Calculated properties

Q: What does GGA-PBE give for cubic Sn<sub>3</sub>SiC<sub>4</sub> in #215?
A: The ρ<sub>calc</sub> is 6.110 g/cm³, the mean NN distance is 2.035 Å, the lattice constant a is 4.898 Å, the mean bond length at the Si site for 4-fold coordination is 1.944 Å and the mean bond length at the Sn site for 4-fold coordination is 2.186 Å.

Q: What does GGA-PBEsol give for orthorhombic MgCd<sub>2</sub>Zn<sub>3</sub>O<sub>6</sub> in #47?
A: The ρ<sub>calc</sub> is 6.847 g/cm³, the mean NN distance is 2.172 Å, the lattice constant a is 3.118 Å, the b-axis length is 4.469 Å, the c lattice constant is 9.420 Å and the mean bond length at the Mg site for 6-fold coordination is 2.218 Å.

Q: What does GGA-PBEsol give for orthorhombic Ni<sub>2</sub>Cu<sub>3</sub>Ag in #38?
A: The ρ<sub>calc</sub> is 9.653 g/cm³, the mean NN distance is 2.499 Å, the lattice constant a is 3.626 Å, the b-axis length is 3.626 Å, the c lattice constant is 10.88 Å and the mean bond length at the Cu site for 12-fold coordination is 2.572 Å.

Task: estimate the GGA-PBEsol result for monoclinic ZrSiGeO<sub>6</sub> in #3.
Answer: ρ<sub>calc</sub> 2.912 g/cm³, mean NN distance 1.699 Å, lattice constant a 5.325 Å, b-axis length 6.127 Å, c lattice constant 5.654 Å and lattice angle β of the conventional cell 117.1 degrees

Q: What does GGA-PBEsol give for monoclinic Mn<sub>4</sub>S<sub>5</sub>O<sub>3</sub> in #6 (remark: not the ground state)?
A: The ρ<sub>calc</sub> is 4.199 g/cm³, the mean NN distance is 2.052 Å, the lattice constant a is 5.617 Å, the b-axis length is 3.059 Å, the c lattice constant is 9.888 Å and the lattice angle β of the conventional cell is 94.71 degrees.

Task: estimate the GGA-PBE result for Al2In2P2AsSb in Pmm2.
Answer: ρ<sub>calc</sub> 4.273 g/cm³, mean NN distance 2.514 Å, lattice constant a 4.230 Å, b-axis length 8.362 Å, c lattice constant 5.957 Å and mean bond length at the In site for 4-fold coordination 2.655 Å

Q: What does GGA-PBEsol give for ZnB2CSi in Pmn21?
A: The ρ<sub>calc</sub> is 3.414 g/cm³, the mean NN distance is 1.839 Å, the lattice constant a is 2.878 Å, the b-axis length is 10.86 Å, the c lattice constant is 3.954 Å and the mean bond length at the Zn site for 2-fold coordination is 1.988 Å.

Task: estimate the GGA-PBE result for monoclinic HfSiO<sub>4</sub> (hafnium orthosilicate) in #5.
Answer: ρ<sub>calc</sub> 3.683 g/cm³, mean NN distance 1.757 Å, lattice constant a 9.245 Å, b-axis length 5.368 Å, c lattice constant 9.838 Å and lattice angle β of the conventional cell 91.88 degrees
Measurements on HfSiO4 (tetragonal, I41/amd) find a density of 7 g/cm³ (298 K).

Q: What does GGA-PBE give for Ca3ZnO4 in P-43m?
A: The ρ<sub>calc</sub> is 3.152 g/cm³, the mean NN distance is 2.134 Å, the lattice constant a is 5.085 Å and the mean bond length at the Ca site for 4-fold coordination is 2.252 Å.

Task: estimate the GGA-PBE result for trigonal Sn<sub>4</sub>CuAu<sub>3</sub> in #164.
Answer: ρ<sub>calc</sub> 10.35 g/cm³, mean NN distance 2.766 Å, lattice constant a 4.364 Å, c lattice constant 10.99 Å, mean bond length at the Cu site for 8-fold coordination 2.755 Å and mean bond length at the Au site for 8-fold coordination 2.868 Å

Q: What does GGA-PBEsol give for tetragonal Hf<sub>2</sub>NbCN<sub>2</sub> in #107?
A: The ρ<sub>calc</sub> is 11.97 g/cm³, the mean NN distance is 2.217 Å and the mean bond length at the Nb site for 6-fold coordination is 2.246 Å.

Q: What does GGA-PBEsol give for rhombohedral ScGaO<sub>3</sub> in #161?
A: The ρ<sub>calc</sub> is 5.088 g/cm³, the mean NN distance is 1.960 Å, the lattice constant a is 5.172 Å, the c lattice constant is 13.75 Å and the mean bond length at the Sc site for 6-fold coordination is 2.114 Å.

Task: estimate the GGA-PBEsol result for monoclinic Mg<sub>2</sub>CdC<sub>3</sub>N<sub>6</sub> in #12.
Answer: ρ<sub>calc</sub> 3.368 g/cm³, mean NN distance 1.487 Å, lattice constant a 5.792 Å, b-axis length 10.04 Å, c lattice constant 5.127 Å and lattice angle β of the conventional cell 111.5 degrees

Task: estimate the r²SCAN result for Cs2Rb2Au7Sn2 in R3m.
Answer: ρ<sub>calc</sub> 8.441 g/cm³, mean NN distance 2.958 Å, lattice constant a 6.897 Å, c lattice constant 29.41 Å, mean bond length at the Cs site for 17-fold coordination 3.953 Å and mean bond length at the Rb site for 17-fold coordination 3.951 Å

Q: What does r²SCAN give for monoclinic SnSi<sub>3</sub>O<sub>8</sub> in #12?
A: The ρ<sub>calc</sub> is 5.216 g/cm³, the mean NN distance is 1.804 Å, the lattice constant a is 8.559 Å, the b-axis length is 5.666 Å, the c lattice constant is 4.347 Å and the lattice angle β of the conventional cell is 91.71 degrees.

Task: estimate the GGA-PBE result for trigonal SnSi<sub>3</sub> in #156.
Answer: ρ<sub>calc</sub> 3.517 g/cm³, mean NN distance 2.437 Å, lattice constant a 4.054 Å, c lattice constant 6.734 Å, mean bond length at the Si site for 4-fold coordination 2.477 Å and mean bond length at the Sn site for 4-fold coordination 2.567 Å